DFT results

the aqueous cleavage of the Si-O bond of SiH(OSiH3)2-OSiH3 (a cluster model of hydrogen silsesquioxane) by H3PO4, 3 further explicit waters, etchant at 1 mol/L, associative path by r2SCAN-D4/SMD//B3LYP-D4 (remark: this method missed its lab check; in ωB97M-V/SMD it lies below a neighboring minimum, so is no barrier from that side) -> relative Gibbs energy of TS2 (Si-O cleavage and H transfer, 25 °C, separated reactants = 0) 60.4 kJ mol⁻¹
wet-etch step in which aqueous HF2⁻ breaks the Si-Ge bond of the SiGe cluster model Si(SiH3)2(OH)-GeH3, extra explicit waters: 3, etchant: 1 M, mechanism: associative by r2SCAN-D4/SMD//B3LYP-D4 (remark: this method missed its lab check; no saddle was found, so a constrained structure stands in for it) -> free energy of the second transition state (Si–Ge bond breaking) relative to the isolated reactants at 25 °C 58.6 kJ mol⁻¹
acidic Ge–N hydrolysis of Ge(OH)3-NH2 (oxidized Ge nitride surface cluster) with H3O⁺(aq), extra explicit waters: 3, etchant: 1 M, mechanism: associative by PBE0-D3(BJ)/SMD//B3LYP-D4 (remark: this method missed its lab check; in ωB97M-V/SMD it lies below a neighboring minimum, so is no barrier from that side) -> TS2 free energy referenced to the free reactants (H-transfer step, T = 25 °C) -15.7 kJ mol⁻¹
H3O⁺-mediated Ga–P bond hydrolysis in Ga(OH)2(H2O)–PH2 (GaP cluster model) in aqueous solution, 1 further explicit water, etchant at 1 mol/L, hydrolysis by DLPNO-CCSD(T)/CBS//B3LYP-D4 plus ωB97M-V/SMD solvation (remark: this method missed its lab check; in ωB97M-V/SMD it lies below a neighboring minimum, so is no barrier from that side; includes the metal's uptake of water; the metal may hold too few waters; with so few waters the separated reactants lie too high, so the etchant seems too reactive) -> free energy of the second transition state (Ga–P bond breaking) relative to the isolated reactants at 25 °C -10.1 kJ mol⁻¹
the aqueous oxidation of the Si-H bond of Si(GeH3)F2-H (a cluster model of SiGe) by H2O2, 3 further explicit waters, etchant at 1 mol/L, multistep oxidation by ωB97M-V/SMD//B3LYP-D4 (remark: this method missed its lab check; probably too high, as this functional overestimates saddles with a long O-O bond) -> ΔG(25 °C) for separated reactants → TS2 (Si–H and O–O cleavage with H–O formation and H transfer) 95.7 kJ mol⁻¹
the aqueous cleavage of the Si-N bond of SiF3-NH2 (a cluster model of silicon nitride) by acid hydrolysis with H3O⁺, 3 further explicit waters, etchant at 1 mol/L, associative path by ωB97M-V/SMD//B3LYP-D4 (remark: this method missed its lab check; in ωB97M-V/SMD it lies below a neighboring minimum, so is no barrier from that side; probably too high, as the hydronium must stay beside the bond) -> TS2 free energy referenced to the free reactants (H-transfer step, T = 25 °C) 33.4 kJ mol⁻¹
silicon nitride wet-etch step in which water, aided by NH3, cleaves the Si-N bond of the model cluster Si(OH)3-NHSiH3 in aqueous solution, extra explicit waters: 3, etchant: 1 M, mechanism: associative by ωB97M-V/SMD//B3LYP-D4 (remark: this method missed its lab check; in ωB97M-V/SMD it lies below a neighboring minimum, so is no barrier from that side) -> TS2 free energy referenced to the free reactants (H-transfer step, T = 25 °C) 52.5 kJ mol⁻¹, ΔG(isolated reactants → Si–N cleavage TS4) at 25 °C 30.4 kJ mol⁻¹
the aqueous cleavage of the Si-O bond of Si(OH)2(O⁻)-OSiH3 (a cluster model of SiO2 in an alkali) by acid hydrolysis with H3O⁺, 3 further explicit waters, etchant at 1 mol/L, associative path by r2SCAN-D4/SMD//B3LYP-D4 (remark: this method missed its lab check; in ωB97M-V/SMD it lies below a neighboring minimum, so is no barrier from that side) -> ΔG(TS2, 2 H transfers) vs. separated reactants at 25 °C -8.4 kJ mol⁻¹, Gibbs free energy of TS3 (Si-O bond cleavage and H transfer) relative to the separated reactants at 25 °C -5.3 kJ mol⁻¹
Cl⁻ attack on a MoO2(OH)-OMoO2OH cluster representing MoO3 with Mo–O bond rupture in aqueous medium, 1 M etchant, 3 more waters treated explicitly, bond from the metal to the incoming group forms first by r2SCAN-D4/SMD//B3LYP-D4 (remark: this method missed its lab check; the vibrations don't confirm a saddle; includes the metal's uptake of water; the metal may hold too few waters; forms with a further bridge, which can be much lower, were left out) -> free energy of the second transition state (Mo–O bond breaking) relative to the isolated reactants at 25 °C -1.6 kJ mol⁻¹
the aqueous cleavage of the Si-N bond of SiF-NH at a corner of the cage Si4(NH)6, whose other corners bear H (a cluster model of silicon nitride) by HF with H3O⁺, 3 further explicit waters, etchant at 1 mol/L, its parts already together, associative path by PBE0-D3(BJ)/SMD//B3LYP-D4 (remark: this method missed its lab check; in ωB97M-V/SMD it lies below a neighboring minimum, so is no barrier from that side) -> free energy of the second transition state (Si–N bond breaking) relative to the isolated reactants at 25 °C -81.9 kJ mol⁻¹
aqueous cleavage of the Si-O bond of Si(CH=CH2)(OH)2-OSiH3 (a cluster model of a low-k film or a silane's monolayer) by acid hydrolysis with H3O⁺, extra explicit waters: 3, etchant: 1 M, mechanism: associative by LC-ωPBE-D3(BJ)/SMD//B3LYP-D4 (remark: this method missed its lab check; a structure keeps a stray imaginary mode; probably too high, as the hydronium must stay beside the bond) -> relative Gibbs energy of TS2 (Si-O cleavage and H transfer, 25 °C, separated reactants = 0) 88.6 kJ mol⁻¹
aqueous cleavage of the Si-N bond of Si(NH2)3-NHSiH3 (a cluster model of silicon nitride) by water (helped by acetic acid), extra explicit waters: 3, etchant: 1 M, mechanism: associative by LC-ωPBE-D3(BJ)/SMD//B3LYP-D4 (remark: this method missed its lab check; in ωB97M-V/SMD it lies below a neighboring minimum, so is no barrier from that side) -> TS2 free energy referenced to the free reactants (H-transfer step, T = 25 °C) -14.2 kJ mol⁻¹
aqueous cleavage of the Si-O bond of Si(OH)2-O in the ring Si(OH)2O(Si(OH)2O) (a cluster model of strained SiO2) by acid hydrolysis with H3O⁺, extra explicit waters: 3, etchant: 1 M, mechanism: associative by PBE0-D3(BJ)/SMD//B3LYP-D4 (remark: this method missed its lab check; the vibrations don't confirm a saddle; probably too high, as the hydronium must stay beside the bond) -> Gibbs free energy of TS2 (Si–O bond cleavage with 2 H transfers) relative to the separated reactants at 25 °C 45.3 kJ mol⁻¹
H3O⁺-mediated Ga–As bond hydrolysis in Ga(OH)2(H2O)–AsH2 (GaAs cluster model) in aqueous solution, with 6 extra water molecules treated explicitly, 1 mol L⁻¹ etchant, via hydrolysis by r2SCAN-D4/SMD//B3LYP-D4 (remark: this method missed its lab check; in ωB97M-V/SMD it lies below a neighboring minimum, so is no barrier from that side; includes the metal's uptake of water; the metal may hold too few waters) -> free energy of the second transition state (Ga–As bond breaking) relative to the isolated reactants at 25 °C -8.9 kJ mol⁻¹
the aqueous cleavage of the Si-Si bond of SiF-Si across the dimer of a nine-atom cage cut from Si(100) and capped with H (a cluster model of silicon) by F⁻, 3 further explicit waters, etchant at 1 mol/L, associative path by LC-ωPBE-D3(BJ)/SMD//B3LYP-D4 (remark: this method missed its lab check; no saddle was found, so a constrained structure stands in for it) -> Gibbs free energy ΔG at 25 °C of the second transition state, in which the Si–Si bond breaks, referenced to infinitely separated reactants 57.5 kJ mol⁻¹, ΔG(TS3, Si–O formation) vs. separated reactants at 25 °C 58.7 kJ mol⁻¹
reaction of Ge(OH)3-Cl with aqueous H3O⁺ that breaks the Ge-Cl bond by acid hydrolysis, extra explicit waters: 3, etchant: 1 M, mechanism: associative by LC-ωPBE-D3(BJ)/SMD//B3LYP-D4 (remark: this method missed its lab check; in ωB97M-V/SMD it lies below a neighboring minimum, so is no barrier from that side; probably too high, as the hydronium must stay beside the bond) -> ΔG(TS2, 2 H transfers) vs. separated reactants at 25 °C 71.0 kJ mol⁻¹
the aqueous cleavage of the Si-Ge bond of SiH2(GeH3)-GeH3 (a cluster model of SiGe) by water (helped by ethylenediamine), 3 further explicit waters, etchant at 1 mol/L, associative path by ωB97M-V/SMD//B3LYP-D4 (remark: this method missed its lab check; no saddle was found, so a constrained structure stands in for it) -> free energy of the second transition state (Si–Ge bond breaking) relative to the isolated reactants at 25 °C 53.4 kJ mol⁻¹
aqueous cleavage of the Si-B bond of SiH2(OH)-BH3⁻ (a cluster model of boron-doped silicon) by HF, extra explicit H2O: 3, etchant: 1 mol/L, pathway: direct, no adduct by ωB97M-V/C-PCM//B3LYP-D4 (remark: this method missed its lab check; no saddle was found, so a constrained structure stands in for it) -> Gibbs energy of the second transition state relative to the separated reactants (Si-F forms and Si-B breaks, 25 °C) 42.5 kJ/mol
aqueous Ge–O bond-breaking reaction between H2O and Ge(OH)2F-OSiH3 (a molecular model of the oxide of SiGe), associative pathway in pure water, 3 extra explicit H2O by r2SCAN-D4/SMD//B3LYP-D4 (remark: this method missed its lab check; in ωB97M-V/SMD it lies below a neighboring minimum, so is no barrier from that side) -> TS2 free energy referenced to the free reactants (H-transfer step, T = 25 °C) -10.9 kJ mol⁻¹, relative Gibbs energy of the third transition state (hydrogen transfer, 25 °C, separated reactants = 0) 1.2 kJ mol⁻¹
the aqueous cleavage of the Si-N bond of Si(NH2)3-NHSiH3 (a cluster model of silicon nitride) by HF, 3 further explicit waters, etchant at 1 mol/L, associative path by ωB97M-V/C-PCM//B3LYP-D4 (remark: this method missed its lab check; in ωB97M-V/SMD it lies below a neighboring minimum, so is no barrier from that side) -> TS2 free energy referenced to the free reactants (H-transfer step, T = 25 °C) 10.9 kJ mol⁻¹, ΔG(isolated reactants → Si–N cleavage TS4) at 25 °C -2.0 kJ mol⁻¹
aqueous cleavage of the Sn-O bond of Sn(CH3)(OH)2-OSn(OH)2CH3 (a cluster model of a tin-oxo resist) by two HF, 3 additional explicit water molecules, 1 M preassociated etchant, incoming ligand binds to the metal first by ωB97M-V/SMD//B3LYP-D4 (remark: this method missed its lab check; in ωB97M-V/SMD it lies below a neighboring minimum, so is no barrier from that side; includes the metal's uptake of water; the metal may hold too few waters; forms with a further bridge, which can be much lower, were left out) -> ΔG(TS2, 2 H transfers) vs. separated reactants at 25 °C -26.4 kJ mol⁻¹
aqueous cleavage of the B-O bond of B(OH)2-OPO(OH)2 (a cluster model of borophosphosilicate glass) by OH⁻, extra explicit waters: 3, etchant: 1 M, mechanism: associative by ωB97M-V/SMD//B3LYP-D4 (remark: this method missed its lab check; in ωB97M-V/SMD it lies below a neighboring minimum, so is no barrier from that side) -> TS2 free energy referenced to the free reactants (H-transfer step, T = 25 °C) -73.3 kJ mol⁻¹
aqueous-phase scission of the Si-O linkage by HF in the Si(OSiH3)2(CH3)-OSiH3 cluster representing a low-κ SiCOH dielectric, extra explicit waters: 3, etchant: 1 M, mechanism: associative by PBE0-D3(BJ)/SMD//B3LYP-D4 (remark: this method missed its lab check; in ωB97M-V/SMD it lies below a neighboring minimum, so is no barrier from that side) -> relative Gibbs energy of TS2 (Si-O cleavage and H transfer, 25 °C, separated reactants = 0) 65.3 kJ mol⁻¹
silicon nitride wet-etch step in which water, aided by H3PO4, cleaves the Si-N bond of the model cluster Si(OH)3-NH2 in aqueous solution, extra explicit waters: 3, etchant: 1 M, mechanism: associative by DLPNO-CCSD(T)/CBS//B3LYP-D4 plus ωB97M-V/SMD solvation (remark: this method missed its lab check; in ωB97M-V/SMD it lies below a neighboring minimum, so is no barrier from that side) -> TS2 free energy referenced to the free reactants (H-transfer step, T = 25 °C) -0.4 kJ mol⁻¹